First-principles data

Formula, Space group, Case, Method, Remark, Result
4H-SiC, -, "P_Si-N_i pair, 4H polytype, charge +1, spin 1/2, on the quasi-cubic site of Si, about C1 symmetry, nucleus: C with 1 N at 1.36 Å, 1 P at 1.73 Å and 1 Si at 1.82 Å, with the most spin", DFT-HSE06, -, isotropic ¹³C hyperfine coupling constant 72.6 MHz; anisotropic ¹³C HFC A_aniso (A∥ = A_iso + 2A_aniso) 65.3 MHz; spin density integrated over the atom's Voronoi cell 0.657 electrons; s-projected spin magnetization within the atom's PAW sphere 0.022 electrons; net p-electron spin within the atom's projector augmented-wave sphere 0.353 electrons
C, "Fd-3m, #227", "Cl_C defect, charge -2, spin 1/2, about Cs symmetry, nucleus: C with 4 C at 1.53 to 1.59 Å, 4.56 Å from the atom with the most spin", r2SCAN on HSE06 geometries, in a test radical the isotropic part was over 25% off the all-electron value, isotropic ¹³C hyperfine coupling constant 26.6 MHz; anisotropic ¹³C HFC A_aniso (A∥ = A_iso + 2A_aniso) 0.41 MHz